DFT results

Formula	Space group	Method	Hyperbolic bandwidth [eV]	C*	L* value	a*	b*	Smallest principal plasma frequency ħω_p [eV]
YSb3	Pm-3m	r²SCAN	0.00	5	89	0.00	5	7.64
rhombohedral CaMgC$_{3}$P	R$\bar{3}$m	r²SCAN+rVV10	0.42	10	44	9	-4	1.12
tetragonal Ta$_{5}$Mo$_{2}$	I4/mmm	r²SCAN	0.00	1	77	0.00	1	6.01
CaPdAg	Pnma	r²SCAN	0.00	9	77	4	8	3.27
hexagonal Ni$_{3}$GeSb	P$\bar{6}$m2	r²SCAN	0.00	10	73	5	8	3.85
tetragonal LiBa$_{2}$Bi$_{2}$Sb	I4mm	r²SCAN+rVV10	1.69	17	61	17	-4	0.36
tetragonal TaNbS	P4/nmm	r²SCAN+rVV10	0.00	7	78	0.00	7	2.21
ScTh2Te4	C2/m	r²SCAN+rVV10	0.00	5	60	-1	-5	1.57
cubic CaZn	Pm$\bar{3}$m	r²SCAN	0.00	10	77	-8	-5	6.32
cubic AuSnSb	P2$_{1}$3	r²SCAN	0.00	0.00	85	0.00	0.00	3.11
tetragonal Pd$_{6}$AlSe$_{2}$	I4mm	r²SCAN	0.00	4	84	0.00	4	2.07
Mo2SbS2	P21/m	r²SCAN	0.25	3	70	0.00	-3	1.30